Calculated properties

Q: What does rev-vdW-DF2 give for the band of the bend of SiH bonded to two Cl and O (mixed with the skeletal bend at SiH bonded to two Cl and O; the higher in wavenumber of 2 such; one mode per cell) at the reacting site before the step O-SiHCl2* + H2O → O-SiHCl(OH)* + HCl (earlier: SiHCl3 binds at O-H and loses Cl as HCl) on amorphous SiO2 with 4.1 OH per nm² (1.5 nm² cell) (remark: such values missed their lab check in r2SCAN+rVV10; one small patch, and a learned potential made the glass)?
A: The harmonic normal-mode frequency is 813 cm-1.

Q: What does BEEF-vdW on rev-vdW-DF2 geometries give for an ordered monolayer of the phosphonic acid C12H27O3P (R-PO(OH)2 → RPO3H* + ½ H2, R = dodecyl) on bare Cu(111) (remark: this kind of calculation missed its lab check)?
A: The grafting density giving the lowest per-molecule energy (of 3.64, 4.55 and 5.21) is 3.64 molecules/nm².

Q: What does PBEsol give for ScAu (space group Pm-3m) (r2SCAN structure) (remark: the lattice has imaginary phonons at 295 K in one or more functionals)?
A: The mean Fermi velocity vF is 6.05 ×10⁵ m/s.

Q: What does r²SCAN+rVV10//rev-vdW-DF2 give for the NiCl2 + H → NiCl + HCl reaction with all species adsorbed on Ni/Si-terminated NiSi(111) (remark: the same calculation in rev-vdW-DF2 missed its lab check; the saddle is only one stage's, and another may be higher; a lower minimum lies just before the saddle; DFT didn't follow the whole path)?
A: The activation energy Ea (reference: reactants adsorbed separately) is 1.37 eV.

Task: estimate the PBEsol on HSE06 geometries result for the point defect O_i in alpha-alumina (charge +2, spin 1, about C1 symmetry, nucleus: O with 4 Al at 1.87 to 2.02 Å, 2.19 Å from the atom with the most spin) (remark: a lower, rearranged state exists; the ground state is unsure).
Answer: ¹⁷O Fermi contact term -9.38 MHz, b(¹⁷O) in A∥ = a + 2b -16.2 MHz, e²qQ/h for ¹⁷O -1.13 MHz and Voronoi atomic spin population ρ 0.194 electrons

Q: What does rev-vdW-DF2 on r²SCAN+rVV10 geometries give for single bismuth adatom on suspended monolayer InSe without defects (remark: the same calculation in r2SCAN+rVV10 missed its lab check)?
A: The binding energy at the most stable site, relative to the free atom (positive = bound) is 0.36 eV and the energy at the penetration transition state, referenced to the free atom is 0.95 eV.

Task: estimate the scalar-relativistic CCSD(T) result for a single gas-phase pair of neutral Ti and Pt atoms (lowest-energy electronic solution found, head-on encounter, energy as ECM) (remark: not checked against measurements).
Answer: r_min at 300 eV 0.854 angstrom, r_min at 1000 eV 0.636 angstrom and r_min at 3000 eV 0.4544 angstrom

Task: estimate the LAK on r²SCAN geometries result for a Zn atom (with a share of the trapped electrons; neighbours O at 2.01, 2.05 and 2.21 Å; nearest metal Zn at 2.68 Å; 2.54 Å from the defect) at interstitial H (charge -1; as a hydroxyl; nearest metals In at 2.3 Å, Zn at 2.4 Å, Zn at 2.5 Å, Zn at 2.5 Å and Zn at 2.6 Å) in amorphous In-Zn oxide (In:Zn = 1:5) (remark: such values missed their lab check; a learned potential made the glass; metals trap two of the electrons, and in HSE06 such forms are almost never as stable as charge +1).
Answer: C_Q(⁶⁷Zn) 21.3 MHz and asymmetry parameter of the nuclear quadrupole interaction 0.29

Q: What does r²SCAN-D4//ωB97X-D3(BJ) give for the vapor-phase oxidative addition (OA) step Co(CO)3 + Si2H6 → Co(SiH3)2(CO)3 (remark: the same calculation in ωB97M-V missed its lab check on transition metals' reaction enthalpies; the bond is only partly broken in the product)?
A: The reaction enthalpy ΔHr (298 K) is -88.4 kJ mol⁻¹.

Task: estimate the PBEsol result for an ordered alloy with Al on 1 of 16 Si sites in silicon (space group Fd-3m) (F-43m Si15Al simulation cell, zero net charge).
Answer: average cell edge a reduced to the host unit cell 5.467 angstrom

Q: What does r²SCAN+rVV10 give for the etch step (*Ge)(*GeH)(*Si)Si(OH) + H2O(g) + H2O(g) → (*GeH)(*Si)Si(OH)2 + *GeH + H2O(g) (H2O breaking the Si-Ge back bond, with a second H2O as the proton's relay) on Si0.5Ge0.5(100)-(2×1), with one H on each dimer atom (at the Si that starts bonded to O at 1.66, Si at 2.36, Ge at 2.40 and Ge at 2.47 Å, whose 2.40 Å bond breaks, 1.22 nm² cell) (remark: its k-points omit Γ, so the gap may be too wide; one random arrangement of the alloy)?
A: The highest occupied level of the slab relative to the vacuum level before reaction is -4.92 eV, the LUMO level of the slab before the etch step (E_vac = 0) is -3.29 eV and the position of the slab's highest occupied electronic level after the step and loss of any gaseous product (vacuum level set to zero) is -4.96 eV.

Task: estimate the LAK on r²SCAN geometries result for an O atom (bonded to 1 In, 1 Ga and 1 Zn; 3.53 Å from the defect) at an O vacancy (charge 0; the missing O was bonded to 1 In, 2 Ga and 1 Zn; nearest metals In at 1.6 Å, Zn at 2.0 Å, Ga at 2.3 Å, Ga at 2.5 Å and Ga at 2.8 Å) in amorphous InGaZnO4 (remark: such values missed their lab check; a learned potential made the glass).
Answer: ¹⁷O quadrupole coupling constant (C_Q) 5.27 MHz